First-principles data

Task: estimate the DFT-r2SCAN result for an O atom (bonded to 1 In and 2 Ga; 2.70 Å from the defect) at an O vacancy (charge +2; the missing O was bonded to 3 Ga; nearest metals Ga at 2.2 Å, Ga at 2.3 Å, Ga at 2.3 Å, Ga at 3.4 Å and In at 3.4 Å) in amorphous ternary oxide containing indium and gallium in a mole ratio of 1 to 5 (remark: not checked against measurements; a learned potential made the glass; without the cell's charged background, about 0.2 eV higher per unit of positive charge; with the core hole its sign may differ).
Answer: initial-state ΔBE(O 1s) vs. the O mean in the defect-free film 0.23 eV and change in the atom's initial-state O 1s binding energy on introducing the defect 0.35 eV

Task: estimate the DFT-r2SCAN result for an O atom (bonded to 3 In and 1 Ga; 2.65 Å from the defect) at an O vacancy with one H 3.0 Å away (charge -1; as H on metal; the missing O was bonded to 1 In, 1 Ga and 1 Zn; the metals nearest to the vacant site are Zn at 1.6 Å, In at 2.0 Å, Ga at 2.5 Å, Zn at 3.1 Å and Zn at 3.5 Å) in amorphous InGaZnO4 generated with a cooling rate of 270 K/ps (remark: not checked against measurements; a learned potential made the glass; it may ionize in a larger cell; metals trap two of the electrons, and in HSE06 such forms are almost never as stable as charge +1; includes a lasting rearrangement of the glass; without the cell's charged background, about 0.2 eV higher per unit of positive charge; with the core hole its sign may differ).
Answer: initial-state ΔBE(O 1s) vs. the O mean in the defect-free film 0.54 eV and change in the atom's initial-state O 1s binding energy on introducing the defect 0.22 eV

Task: estimate the DFT-r2SCAN result for an O atom (bonded to 2 In and 1 Ga; 3.30 Å from the defect) at an O vacancy with one H 2.9 Å away (charge -1; as H on metal; the missing O was bonded to 1 In, 1 Ga and 2 Zn; the metals nearest to the vacant site are Ga at 1.7 Å, In at 1.9 Å, Zn at 2.2 Å, Zn at 2.3 Å and In at 3.6 Å) in amorphous multicomponent oxide with In, Ga and Zn cations in a mole ratio of 3:2:1 (remark: not checked against measurements; a learned potential made the glass; it may ionize in a larger cell; metals trap two of the electrons, and in HSE06 such forms are almost never as stable as charge +1; without the cell's charged background, about 0.2 eV higher per unit of positive charge; with the core hole its sign may differ).
Answer: initial-state ΔBE(O 1s) vs. the O mean in the defect-free film 0.21 eV and change in the atom's initial-state O 1s binding energy on introducing the defect -0.12 eV

Q: What does DFT-r2SCAN give for an O atom (bonded to 2 In and 1 Zn; 2.88 Å from the defect) at interstitial H (charge -1; as a hydroxyl; nearest metals In at 2.4 Å, In at 2.6 Å, Zn at 2.7 Å, Zn at 2.7 Å and In at 2.8 Å) in amorphous In-Zn oxide (In:Zn = 2:1) (remark: not checked against measurements; a learned potential made the glass; it may ionize in a larger cell; metals trap two of the electrons, and in HSE06 such forms are almost never as stable as charge +1; without the cell's charged background, about 0.2 eV higher per unit of positive charge; with the core hole its sign may differ)?
A: The initial-state ΔBE(O 1s) vs. the O mean in the defect-free film is 0.07 eV and the change in the atom's initial-state O 1s binding energy on introducing the defect is 0.23 eV.

Task: estimate the DFT-r2SCAN result for an O atom (bonded to 4 In; 3.11 Å from the defect) at an O vacancy holding one H (charge -1; as H on metal; the missing O was bonded to 1 In and 2 Ga; nearest metals In at 1.7 Å, Ga at 1.9 Å, Ga at 2.4 Å, In at 3.2 Å and Ga at 3.4 Å) in amorphous ternary oxide containing indium and gallium in a mole ratio of 2 to 1 (remark: not checked against measurements; a learned potential made the glass; it may ionize in a larger cell; metals trap two of the electrons, and in HSE06 such forms are almost never as stable as charge +1; without the cell's charged background, about 0.2 eV higher per unit of positive charge; with the core hole its sign may differ).
Answer: initial-state ΔBE(O 1s) vs. the O mean in the defect-free film 0.22 eV and change in the atom's initial-state O 1s binding energy on introducing the defect -0.18 eV

Q: What does DFT-r2SCAN give for an O atom (bonded to 1 In, 1 Ga and 2 Zn; 2.90 Å from the defect) at an O vacancy holding two H (charge 0; as two H on metals; the missing O was bonded to 1 In and 2 Zn; nearest metals Zn at 2.0 Å, In at 2.0 Å, Zn at 2.3 Å, In at 3.2 Å and Ga at 3.5 Å) in amorphous multicomponent oxide with In, Ga and Zn cations in a mole ratio of 3:1:2 (remark: not checked against measurements; a learned potential made the glass; with the core hole its sign may differ)?
A: The initial-state ΔBE(O 1s) vs. the O mean in the defect-free film is 0.57 eV and the change in the atom's initial-state O 1s binding energy on introducing the defect is 0.18 eV.

Q: What does DFT-r2SCAN give for an O atom (bonded to 1 Ga and 3 Zn; 2.15 Å from the defect) at an O vacancy (charge +2; the missing O was bonded to 2 Ga and 1 Zn; nearest metals Ga at 1.4 Å, Zn at 2.2 Å, Ga at 2.5 Å, Zn at 2.7 Å and Zn at 2.8 Å) in amorphous multicomponent oxide with In, Ga and Zn cations in a mole ratio of 2:1:3 (remark: not checked against measurements; a learned potential made the glass; includes a lasting rearrangement of the glass; without the cell's charged background, about 0.2 eV higher per unit of positive charge; with the core hole its sign may differ)?
A: The initial-state ΔBE(O 1s) vs. the O mean in the defect-free film is 0.25 eV and the change in the atom's initial-state O 1s binding energy on introducing the defect is 0.07 eV.

Q: What does DFT-r2SCAN give for an O atom (bonded to 2 In, 1 Ga and 1 Zn; 2.23 Å from the defect) at interstitial H (charge -1; as a hydroxyl; nearest metals Zn at 2.2 Å, Ga at 2.2 Å, In at 2.7 Å, Zn at 2.8 Å and Ga at 3.1 Å) in amorphous multicomponent oxide with In, Ga and Zn cations in a mole ratio of 1:2:1 (remark: not checked against measurements; a learned potential made the glass; metals trap two of the electrons, and in HSE06 such forms are almost never as stable as charge +1; without the cell's charged background, about 0.2 eV higher per unit of positive charge; with the core hole its sign may differ)?
A: The initial-state ΔBE(O 1s) vs. the O mean in the defect-free film is -0.35 eV and the change in the atom's initial-state O 1s binding energy on introducing the defect is -0.10 eV.

Task: estimate the DFT-r2SCAN result for an O atom (bonded to 4 Zn; 2.73 Å from the defect) at an O vacancy holding two H (charge 0; as two H on metals; the missing O was bonded to 1 Ga and 3 Zn; nearest metals Ga at 1.8 Å, Zn at 2.1 Å, Zn at 2.2 Å, Zn at 3.1 Å and Zn at 3.2 Å) in amorphous Ga-Zn oxide (Ga:Zn = 1:2) (remark: not checked against measurements; a learned potential made the glass; includes a lasting rearrangement of the glass; with the core hole its sign may differ).
Answer: initial-state ΔBE(O 1s) vs. the O mean in the defect-free film 0.06 eV and change in the atom's initial-state O 1s binding energy on introducing the defect 0.21 eV

Task: estimate the DFT-r2SCAN result for an O atom (bonded to 3 In; 3.57 Å from the defect) at an O vacancy holding two H (charge 0; as two H on metals; the missing O was bonded to 4 In; nearest metals In at 2.1 Å, In at 2.2 Å, In at 2.4 Å, In at 2.9 Å and In at 3.9 Å) in amorphous In2O3 (remark: not checked against measurements; a learned potential made the glass; with the core hole its sign may differ).
Answer: initial-state ΔBE(O 1s) vs. the O mean in the defect-free film -0.05 eV and change in the atom's initial-state O 1s binding energy on introducing the defect -0.09 eV

Task: estimate the DFT-r2SCAN result for an O atom (bonded to 3 Ga; 3.06 Å from the defect) at an O vacancy with one H 2.3 Å away (charge -1; as H on metal; the missing O was bonded to 1 In and 3 Ga; the metals nearest to the vacant site are Ga at 1.6 Å, Ga at 1.7 Å, Ga at 2.3 Å, In at 2.7 Å and Ga at 3.3 Å) in amorphous ternary oxide containing indium and gallium in a mole ratio of 1 to 2 (remark: not checked against measurements; a learned potential made the glass; metals trap two of the electrons, and in HSE06 such forms are almost never as stable as charge +1; without the cell's charged background, about 0.2 eV higher per unit of positive charge; with the core hole its sign may differ).
Answer: initial-state ΔBE(O 1s) vs. the O mean in the defect-free film -0.30 eV and change in the atom's initial-state O 1s binding energy on introducing the defect -0.11 eV

Task: estimate the DFT-r2SCAN result for an O atom (bonded to 1 In and 4 Zn; 2.67 Å from the defect) at an O vacancy holding one H (charge +1; as H on metal; the missing O was bonded to 3 Zn; nearest metals Zn at 1.7 Å, Zn at 1.8 Å, Zn at 2.7 Å, Zn at 2.9 Å and Zn at 3.2 Å) in amorphous In-Zn oxide (In:Zn = 1:2) (remark: not checked against measurements; a learned potential made the glass; without the cell's charged background, about 0.2 eV higher per unit of positive charge; with the core hole its sign may differ).
Answer: initial-state ΔBE(O 1s) vs. the O mean in the defect-free film 0.10 eV and change in the atom's initial-state O 1s binding energy on introducing the defect 0.12 eV